Computed values

We ran r²SCAN on a Ni_Rh center (13-fold site) in Mo-Rh-Al compound MoRh₃Al₂ (space group P4/mmm, tetragonal) (1 in every 12 substituted) and found that its DOS within ~0.4 eV of EF is 0.408 states/eV per atom.

We ran GGA-PBEsol on a (10-10) slab of Zr-V-Ru compound Zr₂V₃Ru (space group P6₃/mmc, hexagonal) (d_slab = 9.0 Å) and found that its E_vac − EF is 3.69 eV.

We ran HSE on a (1 1 0) slab of Pd-Sn compound PdSn (space group Pnma, orthorhombic) (d_slab = 9.9 Å) (remark: doubtful) and found that its DOS within ~0.2 eV of EF is 0.252 states/eV per atom.

When Ba₃Ga₂GeSi (space group C2/c, monoclinic) is calculated with r²SCAN, the ρ_calc is 5.011 g/cm3, the average nearest-neighbour interatomic distance is 2.933 angstrom, the unit cell dimension a is 6.653 angstrom, the b-axis lattice constant is 19.81 angstrom, the c-axis lattice parameter is 6.653 angstrom and the conventional unit-cell parameter β is 99.62 degrees.

When a Pᵢ⁰ center in In₄Ga₃P₂As₅ (space group R3m, rhombohedral) (42-atom host supercell) is calculated with GGA-PBEsol (remark: doubtful: the moment doesn't fit the electron count, so bands are partly filled on this k-mesh), the M_tot per cell is 0.581 μB and the maximum atom-resolved spin moment is 0.097 μB.

When a V_Al⁰ center (next to 9 Al and 2 Mn) in Mn-Co-Al compound MnCoAl₁₂ (space group Amm2, orthorhombic) (28-atom supercell, referenced to the pure elements) is calculated with optB88-vdW (remark: doubtful: it includes the strain energy of another functional's geometry), the defect formation energy is 1.15 eV.

We ran PBE0-1/3 on Cd₄Hg₂S₃Te₃ (space group P1, triclinic) and found that its calculated largest gap near EF is 1.699 eV and its calculated energy separation between the highest filled and lowest empty states is 1.699 eV.

When a two-dimensional structure of PoSbBr (space group P3m1, trigonal) (3 ML) is calculated with HSE06+D3(BJ), the calculated electronic band gap is 0.00 eV.

When Pb substituting for Sn (site 1 of 7) in Co2Sn13 (space group P-1) (1 in 26) is calculated with HSE, the ΔE_sub is 0.25 eV.

When Sn substituting for Si in TiSi2 (space group P3212) (1 in 18) is calculated with r²SCAN+SOC, the DOS within ~0.4 eV of EF is 0.390 states/eV per atom.

We ran GGA-PBEsol on a V_Rh⁰ center (next to 6 Mg and 2 Sn) in Mg-Rh-Sn compound Mg₅Rh₆Sn (space group C2/m, monoclinic) (36-atom supercell, referenced to the pure elements) and found that its defect formation energy is 1.12 eV.

We ran r²SCAN-L on Si substituting for Ga in Ni3Ga2Al (space group P-3m1) (1 in 12) (remark: doubtful: it includes the strain energy of another functional's geometry) and found that its ΔE_sub is -0.02 eV.

We ran HSE on a Pd_Rh center (site 2 of 2) in La-Rh-Ag compound La₈Rh₅Ag (space group I-4, tetragonal) (1 in every 10 substituted) (remark: doubtful: it includes the strain energy of another functional's geometry) and found that its ΔE_sub is 0.08 eV.

When Ti2Se3 (space group R-3) is calculated with r²SCAN, the formation energy from the elements is -1.36 eV per atom.

We ran HSE on a (1 1 0) slab of barium indium arsenide (Ba₃In₂As₄) (space group C2/m, monoclinic) (d_slab = 12.5 Å) and found that its electron affinity χ is 2.74 eV.

We ran GGA-PBEsol on a (1 1 0) slab of Ta-W-Mo compound Ta₃W₄Mo (space group P4/mmm, tetragonal) (d_slab = 11.3 Å) and found that its DOS within ~0.2 eV of EF is 0.688 states/eV per atom.